DFT results

DFT-r2SCAN run on Al4SiO8 in C2/m finished: volume = 9.5 Å³/atom